Computed values

Crystal & Space group & System & Method & Result & experimental value \\
\hline
vanadium(III) oxide & Ibca, #73 & - & DFT-r2SCAN & mass per unit volume 4.85 g/cc; energy above the convex hull of competing phases 20 meV per atom; cohesion energy 6.20 eV atom⁻¹; DOS at the Fermi level 0.35 per eV per atom & V2O3 (R-3c): cohesive energy = 6.21 eV per atom (heats of formation); V2O3 (corundum, R-3c): density = 4.87 g/cm³ (given as specific gravity) \\
SrFeH8 & Ccce & - & DFT-r2SCAN & calculated minimum direct energy gap 2.89 eV & - \\
Mg2MnO3 & P2/c & - & r2SCAN+U & largest atomic magnetic moment 4.23 Bohr magnetons; magnetic polarization J 0.00 T; magnetic energy difference ΔE = E_other − EFM (lowest-energy other order) -49.6 meV per magnetic atom & - \\
Cs1 Se5 Ta1 & Cmc21, #36 & - & DFT-HSE06 & calculated minimum direct energy gap 1.51 eV & - \\
Ni2O2(OH) & Cmc21 & - & r2SCAN+U & mass per unit volume 5.29 g/cc; energy above the convex hull of competing phases 31 meV per atom & - \\
Cs3CrO4F & I4/mcm & - & DFT-r2SCAN & net magnetization 0.00 Bohr magnetons per atom & - \\
Ca2LuRh2 & Immm & - & DFT-PBE & mass per unit volume 6.43 g/cc; energy above the convex hull of competing phases 69 meV per atom; cohesion energy 4.39 eV atom⁻¹; DOS at the Fermi level 0.45 per eV per atom & - \\
Be1 P2 Si1 & I-42d, #122 & - & diffusion Monte Carlo on cohesion (with LDA's fixed nodes) & E_coh (DMC) 4.13 eV atom⁻¹ & - \\
Cs1 Ge2 I6 K1 & R3, #146 & - & r2SCAN+rVV10 & net magnetization 0.00 Bohr magnetons per atom & - \\
O1 S1 Zr3 & Cmcm, #63 & - & DFT-PBE & rigidity modulus 54 GPa; Young's modulus E 144 GPa & - \\
Y12Mg3Pd2 & I4/mmm & - & DFT-r2SCAN & largest atomic magnetic moment 0.10 Bohr magnetons; magnetic polarization J 0.05 T; magnitude of the spin polarisation of the Fermi-level density of states 16 %; magnetic energy difference ΔE = E_other − EFM (lowest-energy other order) 12.9 meV per magnetic atom & - \\
N3 Ta1 Zr1 & Pnma, #62 & gap: HSE06, wavelength: 589, thickness: 500 & DFT-r2SCAN & calculated Kane energy parameter of the lowest vertical band-to-band transition 0.51 eV & - \\
Ag3 Cl10 Zn2 & R-3, #148 & - & r2SCAN+rVV10 & average volume per atom 28.8 Å³ per atom & - \\
Ni2 Np1 & Fd-3m, #227 & - & DFT-r2SCAN & rigidity modulus 50.8 GPa; Young's modulus E 135 GPa & - \\
Ca5 Fe3 O8 & F222, #22 & - & r2SCAN+U & mass per unit volume 4.15 g/cc & - \\
Ba5 Mo2 O15 Tc2 & P63/mmc, #194 & - & r2SCAN+U & mass per unit volume 6.50 g/cc; energy above the convex hull of competing phases 16 meV per atom & - \\